DFT results

| Crystal | System | Theory | Remark | Change in slab spin moment due to the molecular overlayer (ferromagnetic state) [μB per molecule] |
|---|---|---|---|---|
| pristine Co(0001) | ordered monolayer of the alkyne C12H5F17 (R-C≡CH → RCC* + ½ H2, R = 1H,1H,2H,2H-perfluorodecyl), 3.81 molecules per nm², 2 per cell | r²SCAN+rVV10 on rev-vdW-DF2 geometries | not checked against measurements; uncertain by about 0.2 μB | -0.4 |
| pristine Ni(111) | ordered monolayer of the carboxylic acid C3H6O2 (R-COOH → RCOO* + ½ H2, R = ethyl), 3.85 molecules per nm², 1 per cell | BEEF-vdW on rev-vdW-DF2 geometries | not checked against measurements; uncertain by about 0.2 μB | 0.1 |